Relaxed structures from a DFT study of the aqueous cleavage of the Ti-N bond of Ti(NH2)3-NHTi(NH2)3 (a cluster model of a nitrogen-rich nitride of Ti) by F⁻; 3 further explicit waters

They can include metastable forms and fragments. Learned potentials proposed many of the starting structures.

An intermediate (1 F, 19 H, 7 N, 3 O and 2 Ti atoms, charge -1, singlet), relaxed in B3LYP-D4 in a continuum of water:
32
pbc="F F F"
N 1.911 0.301 -1.015
Ti 1.847 -1.351 0.812
N 3.284 -2.463 -0.585
N 0.318 -2.226 -1.033
N 0.23 -0.02 1.389
Ti -1.711 0.354 0.57
N -1.123 0.938 -1.221
N -3.735 1.377 0.192
N -0.99 2.907 1.011
F -2.326 0.621 2.403
O -2.228 -1.211 0.221
O 3.152 -0.58 1.662
O 1.382 -2.742 1.744
H 2.436 1.144 -0.775
H 0.923 0.573 -1.142
H 2.831 -3.205 -1.124
H 4.035 -2.904 -0.05
H 0.36 -3.243 -1.114
H 0.438 -1.845 -1.973
H 0.051 -0.253 2.37
H -0.983 1.912 -1.49
H -3.66 2.393 0.271
H -4.113 1.181 -0.738
H -4.435 1.079 0.875
H -1.643 3.602 0.642
H -0.074 3.134 0.619
H 0.666 0.905 1.434
H 3.733 -1.841 -1.259
H -0.928 3.071 2.017
H -1.281 0.391 -2.068
H -0.629 -1.98 -0.723
H 2.261 -0.017 -1.92

The reactants' complex (1 F, 19 H, 7 N, 3 O and 2 Ti atoms, charge -1, singlet), relaxed in B3LYP-D4 in a continuum of water:
32
pbc="F F F"
N -2.306 -2.587 -0.208
Ti -1.074 -0.703 0.099
N 0.708 -2.307 -0.6
N -0.386 -2.082 2.212
N 0.616 0.504 0.749
Ti 0.786 2.33 -0.335
N -0.069 3.175 -1.85
N -0.915 2.787 1.035
N 2.05 1.04 -1.607
F 3.127 -0.937 -0.033
O 1.936 3.378 0.273
O -1.199 -0.097 -1.516
O -2.285 0.127 1.034
H -2.531 -3.057 0.672
H -1.848 -3.28 -0.803
H 0.651 -2.494 -1.603
H 0.679 -3.214 -0.132
H 0.615 -1.97 2.381
H -0.865 -1.743 3.049
H 0.495 0.672 1.75
H -0.807 2.754 -2.416
H -1.445 3.617 0.766
H -0.607 2.927 2
H -1.558 1.976 1.042
H 1.454 0.548 -2.277
H 2.57 0.312 -1.07
H 1.487 -0.034 0.661
H 1.639 -1.891 -0.417
H 2.717 1.584 -2.156
H 0.127 4.112 -2.203
H -0.564 -3.087 2.158
H -3.199 -2.361 -0.654

A reactant or product on its own (13 H, 7 N and 2 Ti atoms, singlet), relaxed in B3LYP-D4 in a continuum of water:
22
pbc="F F F"
N 1.106 2.849 -0.914
Ti 1.025 1.394 0.316
N 1.657 -0.238 -0.511
N 1.864 1.708 2.003
N -0.737 0.793 0.562
Ti -1.037 -1 -0.134
N -2.932 -1.199 0.011
N -0.399 -2.395 1.005
N -0.79 -1.36 -2.011
H 1.928 3.446 -1.028
H 0.347 3.203 -1.498
H 2.122 -0.994 -0.007
H 1.848 -0.339 -1.508
H 2.714 2.261 2.136
H 1.521 1.391 2.911
H -1.447 1.354 1.041
H -3.599 -0.601 -0.483
H -3.437 -1.854 0.606
H -0.127 -3.335 0.714
H -0.12 -2.249 1.977
H -1.504 -1.777 -2.607
H -0.002 -1.057 -2.582

A reactant or product on its own (13 H, 7 N and 2 Ti atoms, singlet), relaxed in B3LYP-D4 in a continuum of water:
22
pbc="F F F"
N -0.884 -2.147 -1.265
Ti -1.487 -0.218 -0.409
N -2.236 -0.457 1.369
N -2.836 0.153 -1.41
N -0.183 1.259 -0.662
Ti 1.398 0.94 0.267
N 2.877 0.785 -0.938
N 0.868 -0.805 0.953
N 1.627 2.207 1.684
H -0.125 -2.021 -1.943
H -1.645 -2.614 -1.763
H -1.661 -0.513 2.211
H -3.215 -0.404 1.644
H -3.613 0.389 -2.028
H -0.536 -2.803 -0.561
H -0.318 2.09 -1.244
H 2.83 0.73 -1.956
H 3.857 0.828 -0.649
H 1.247 -1.679 0.587
H 0.577 -0.96 1.919
H 2.506 2.334 2.192
H 0.954 2.905 2.001

A reactant or product on its own (1 F, 6 H, 3 N and 1 Ti atoms, singlet), relaxed in B3LYP-D4 in a continuum of water:
11
pbc="F F F"
N -1.13 0.006 1.561
Ti -0.268 -0.58 0.21
N 1.58 -0.689 0.695
N -0.427 0.973 -1.279
F -0.96 -2.136 -0.539
H 0.108 0.763 -2.129
H -1.727 0.234 2.357
H 2.056 -0.431 1.558
H 2.248 -1.139 0.063
H -0.082 1.871 -0.927
H -1.398 1.128 -1.571

A reactant or product on its own (8 H, 4 N and 1 Ti atoms, singlet), relaxed in B3LYP-D4 in a continuum of water:
13
pbc="F F F"
N -1.047 -1.678 -0.265
Ti -0.174 -0.059 0.338
N -1.257 0.912 1.254
N 0.29 1.091 -1.445
N 1.496 -0.302 1.286
H -2.015 -1.984 -0.165
H -0.506 -2.447 -0.669
H -1.9 1.475 1.808
H -0.548 1.309 -1.992
H 0.931 0.599 -2.076
H 0.732 1.988 -1.22
H 2.183 -0.994 0.973
H 1.815 0.089 2.172
